Simulation summary

- Rb2BiSbO4 [No. 5], [100] axis strained uniaxially by -1.5%: RS-DDH+SOC calculated bandgap energy 3.83 eV
- scheelite CaWO4, [001] axis strained uniaxially by -1.5%: GLLB-SC calculated bandgap energy 6.69 eV
- rock-salt AgCl [Fm-3m]: HSE06 calculated bandgap energy 2.41 eV; vs measured: band gap = 3.2 eV (rock-salt, 300 K, indirect)
- CoGa2 [No. 123], biaxially strained by +2% in the (110) plane, cell otherwise fixed: r2SCAN+rVV10 calculated bandgap energy 0.00 eV
- ordered Ba0.375Sr0.625Pb2 [No. 6]: r2SCAN calculated bandgap energy 0.00 eV
- LiCuSc2Se4 [No. 121], shear strain of +1.8% between the [100] and [001] directions: HSE06 calculated bandgap energy 2.63 eV
- TaNbMo3 [No. 160]: HSE06 calculated bandgap energy 0.00 eV
- Th2NAsO [No. 156], biaxially strained by +1.5% in the (0001) plane, cell otherwise fixed: HSE06 calculated bandgap energy 1.55 eV
- RbKLiRhH6 [No. 156]: r2SCAN+D3(BJ)-ATM+SOC calculated bandgap energy 3.51 eV
- L12 TiIr3 [Pm-3m]: MS-PBEl calculated bandgap energy 0.00 eV
- SrCd2O3 [P-3m1]: DD-r2SCANH calculated bandgap energy 2.70 eV
- Ti4ZnC2P [P-6m2]: HSE06 calculated bandgap energy 0.00 eV
- CdHg2Zn2Se5 [R3m], +3.6% biaxial strain in the (0001) plane: HSE06 calculated bandgap energy 0.77 eV
- LaLu3N2Se2F2 [No. 8], -0.5% isotropic strain within the (010) plane: WC calculated bandgap energy 1.54 eV
- Zn4SSe2Te [No. 25]: HSE06 calculated bandgap energy 2.02 eV
- Li4AgCl5 [R3m], +2% uniaxial strain along [1-100], other dimensions held: HSE06 calculated bandgap energy 4.20 eV
- Nb5Sn [P2/m]: HSE06 calculated bandgap energy 0.00 eV
- NaZnSO4F [No. 15]: HSE06 calculated bandgap energy 6.54 eV
- BaMgAl2Ga [No. 22]: r2SCAN calculated bandgap energy 0.00 eV
- SrAuSi [No. 194]: LDA calculated bandgap energy 0.00 eV
- V3GaN [Cmcm]: PBEsol+DMFT calculated bandgap energy 0.00 eV
- Cs2NaAsCl6 [No. 225]: PBEsol calculated bandgap energy 3.00 eV
- Ba2Zn4Al2SiGe [No. 38], [001] axis strained by -2.25%, remaining dimensions unchanged: HSE06 calculated bandgap energy 0.00 eV
- TiO2 [No. 164]: HSE06+D3(BJ) calculated bandgap energy 4.16 eV; vs measured: TiO2 (anatase, I41/amd): band gap = 3.2 eV